Formula; Space group; Method; G [GPa]; Young's modulus E [GPa]; Lateral contraction ratio ν; ρ [g/cc]; Inverse volume compressibility [GPa]; Universal anisotropy factor AU
Li2IrGa; #216; r²SCAN; 44.2; 116; 0.32; 8.74; 106; 2.2